Hole carriers in pyrochlore In2Pt2O7 was studied in r2SCAN+SOC, where its Seebeck coefficient at 300 K (doping 1e+18 per cm³) equals 606 μV/K, its Seebeck coefficient at 300 K (doping 1e+19 per cm³) equals 408 μV/K, its Seebeck coefficient at 300 K (doping 1e+20 per cm³) equals 220 μV/K and its Seebeck coefficient at 300 K (doping 1e+21 per cm³) equals 91 μV/K.
Electrons in BaCaO2 [Pnma] was studied in r2SCAN+SOC, where its Seebeck coefficient at 300 K (doping 1e+18 per cm³) equals -461 μV/K, its Seebeck coefficient at 300 K (doping 1e+19 per cm³) equals -268 μV/K, its Seebeck coefficient at 300 K (doping 1e+20 per cm³) equals -104 μV/K and its Seebeck coefficient at 300 K (doping 1e+21 per cm³) equals -31 μV/K.
Holes in HgCd2O3 [Imm2] was studied in r2SCAN+SOC (remark: The undoped crystal's own electrons and holes change the coefficient by 10 μV/K or more up to 10²⁰ per cm³ at 300 K, up to 10²⁰ at 600 K and up to 10²¹ at 900 K, and the second set's often at heavier doping and lower temperature too. Those values, of which some even have their sign reversed, hang on the gap, and on giving electrons and holes the same relaxation time. r2SCAN usually makes a gap too narrow. HSE06 gives these bands a gap of 0.29 eV), where its Seebeck coefficient at 300 K (doping 1e+18 per cm³) equals -87 μV/K, its Seebeck coefficient at 300 K (doping 1e+19 per cm³) equals -25 μV/K, its Seebeck coefficient at 300 K (doping 1e+20 per cm³) equals 219 μV/K and its Seebeck coefficient at 300 K (doping 1e+21 per cm³) equals 106 μV/K.
Hole carriers in orthorhombic CuLaSrTe2S [Cmcm, orthorhombic] was studied in HSE06+SOC, where its Seebeck coefficient at 300 K (doping 1e+18 per cm³) equals 403 μV/K, its Seebeck coefficient at 300 K (doping 1e+19 per cm³) equals 214 μV/K, its Seebeck coefficient at 300 K (doping 1e+20 per cm³) equals 95 μV/K and its Seebeck coefficient at 300 K (doping 1e+21 per cm³) equals 33 μV/K.
Electron carriers in monoclinic TaAs2 [C2/m, monoclinic] was studied in HSE06+SOC, where its Seebeck coefficient at 300 K (doping 1e+18 per cm³) equals -15 μV/K, its Seebeck coefficient at 300 K (doping 1e+19 per cm³) equals -29 μV/K, its Seebeck coefficient at 300 K (doping 1e+20 per cm³) equals -70 μV/K and its Seebeck coefficient at 300 K (doping 1e+21 per cm³) equals -25 μV/K.
Holes in Hf2ZrN4 [Cmcm] was studied in HSE06+SOC, where its Seebeck coefficient at 300 K (doping 1e+18 per cm³) equals 532 μV/K, its Seebeck coefficient at 300 K (doping 1e+19 per cm³) equals 336 μV/K, its Seebeck coefficient at 300 K (doping 1e+20 per cm³) equals 157 μV/K and its Seebeck coefficient at 300 K (doping 1e+21 per cm³) equals 42 μV/K.
Within HSE06+SOC, hole carriers in tetragonal Ga2Te3 [I41md, tetragonal] is found to have a Seebeck coefficient at 300 K (doping 1e+18 per cm³) of 372 μV/K, a Seebeck coefficient at 300 K (doping 1e+19 per cm³) of 189 μV/K, a Seebeck coefficient at 300 K (doping 1e+20 per cm³) of 78 μV/K and a Seebeck coefficient at 300 K (doping 1e+21 per cm³) of 33 μV/K.
Within r2SCAN+SOC, hole carriers in tetragonal CdBeGe2As4 [I-4, tetragonal] (remark: The undoped crystal's own electrons and holes change the coefficient by 10 μV/K or more up to 10¹⁸ per cm³ at 600 K and up to 10¹⁹ at 900 K, and the second set's often at heavier doping and lower temperature too. Those values hang on the gap, and on giving electrons and holes the same relaxation time. r2SCAN usually makes a gap too narrow. HSE06 gives these bands a gap of 0.91 eV) is found to have a Seebeck coefficient at 300 K (doping 1e+18 per cm³) of 372 μV/K, a Seebeck coefficient at 300 K (doping 1e+19 per cm³) of 214 μV/K, a Seebeck coefficient at 300 K (doping 1e+20 per cm³) of 104 μV/K and a Seebeck coefficient at 300 K (doping 1e+21 per cm³) of 43 μV/K.
Electron carriers in triclinic Na4SiO4 [P-1, triclinic] was studied in r2SCAN+SOC, where its Seebeck coefficient at 300 K (doping 1e+18 per cm³) equals -398 μV/K, its Seebeck coefficient at 300 K (doping 1e+19 per cm³) equals -208 μV/K and its Seebeck coefficient at 300 K (doping 1e+20 per cm³) equals -66 μV/K.
Within r2SCAN+SOC, electron carriers in orthorhombic Li2GeO3 [Cmc21, orthorhombic] is found to have a Seebeck coefficient at 300 K (doping 1e+18 per cm³) of -413 μV/K, a Seebeck coefficient at 300 K (doping 1e+19 per cm³) of -221 μV/K and a Seebeck coefficient at 300 K (doping 1e+20 per cm³) of -73 μV/K.
Hole carriers in rhombohedral Ag3SeO3F3 [R3, rhombohedral] was studied in r2SCAN+SOC (remark: The undoped crystal's own electrons and holes change the coefficient by 10 μV/K or more up to 10²¹ per cm³ at 300 K, up to 10²¹ at 600 K and up to 10²¹ at 900 K, and the second set's often at heavier doping and lower temperature too. Those values, of which some even have their sign reversed, hang on the overlap, and on giving electrons and holes the same relaxation time. r2SCAN can close a real gap. HSE06 gives these bands a gap of 0.95 eV; The holes are so heavy that they may hop rather than move in bands, which the calculation assumes), where its Seebeck coefficient at 300 K (doping 1e+18 per cm³) equals -32 μV/K, its Seebeck coefficient at 300 K (doping 1e+19 per cm³) equals -29 μV/K, its Seebeck coefficient at 300 K (doping 1e+20 per cm³) equals -6 μV/K and its Seebeck coefficient at 300 K (doping 1e+21 per cm³) equals 94 μV/K.
Hole carriers in orthorhombic MnKO4 [Pnma, orthorhombic] was studied in r2SCAN+SOC (remark: The holes are so heavy that they may hop rather than move in bands, which the calculation assumes), where its Seebeck coefficient at 300 K (doping 1e+18 per cm³) equals 740 μV/K, its Seebeck coefficient at 300 K (doping 1e+19 per cm³) equals 542 μV/K, its Seebeck coefficient at 300 K (doping 1e+20 per cm³) equals 344 μV/K and its Seebeck coefficient at 300 K (doping 1e+21 per cm³) equals 152 μV/K.
Electron carriers in CdI2-type HfTe2 was studied in HSE06+SOC, where its Seebeck coefficient at 300 K (doping 1e+18 per cm³) equals -23 μV/K, its Seebeck coefficient at 300 K (doping 1e+19 per cm³) equals -23 μV/K, its Seebeck coefficient at 300 K (doping 1e+20 per cm³) equals -27 μV/K and its Seebeck coefficient at 300 K (doping 1e+21 per cm³) equals -38 μV/K.
Electron carriers in orthorhombic Sr2PO3N [Pnma, orthorhombic] was studied in r2SCAN+SOC, where its Seebeck coefficient at 300 K (doping 1e+18 per cm³) equals -403 μV/K, its Seebeck coefficient at 300 K (doping 1e+19 per cm³) equals -213 μV/K and its Seebeck coefficient at 300 K (doping 1e+20 per cm³) equals -68 μV/K.
Within r2SCAN+SOC, hole carriers in tetragonal Zn2TeS [P-4m2, tetragonal] is found to have a Seebeck coefficient at 300 K (doping 1e+18 per cm³) of 365 μV/K, a Seebeck coefficient at 300 K (doping 1e+19 per cm³) of 187 μV/K, a Seebeck coefficient at 300 K (doping 1e+20 per cm³) of 90 μV/K and a Seebeck coefficient at 300 K (doping 1e+21 per cm³) of 55 μV/K.
Within r2SCAN+SOC, hole carriers in elpasolite AlLiNa2H6 is found to have a Seebeck coefficient at 300 K (doping 1e+18 per cm³) of 564 μV/K, a Seebeck coefficient at 300 K (doping 1e+19 per cm³) of 367 μV/K, a Seebeck coefficient at 300 K (doping 1e+20 per cm³) of 181 μV/K and a Seebeck coefficient at 300 K (doping 1e+21 per cm³) of 55 μV/K.